{"compound": "CoIr3Ge4", "space_group": "Pm", "method": "DFT-r2SCAN", "average distance from Co to its 6 nearest neighbors [Å]": 2.450, "average distance from Ir to its 6 nearest neighbors [Å]": 2.519}